Calculated properties

Compound, Symmetry, Case, Functional, Remark, Result
tetragonal BeCd₂SeTe₂, "I-4m2, no. 119", "(100) surface plane, 10.6 Å thick film", HSE06, -, nearest-neighbor distance averaged over all atoms 2.532 Å; vertical distance between the film's topmost and bottommost nuclei 9.106 Å; minimum distance between any two atoms 2.383 Å
tetragonal SiTaZr, "P4/nmm, no. 129", "(100) surface plane, 7.6 Å thick film", LDA, -, mean density of states in a window of roughly ±0.2 eV centred on E_F 1.012 states/eV per atom
monoclinic CuIr, "C2/m, no. 12", "(100) surface plane, 4.3 Å thick film", MS-B86bl, -, calculated energy gap 0.00 eV
tetragonal CHf₂N₃Nb₂, "P4/mmm, no. 123", "neutral missing N atom (next to 4 Hf and 2 Nb), 32-atom supercell, elemental reference states", r2SCAN+SOC, doubtful: it includes the strain energy of another functional's geometry, formation energy E_f 2.77 eV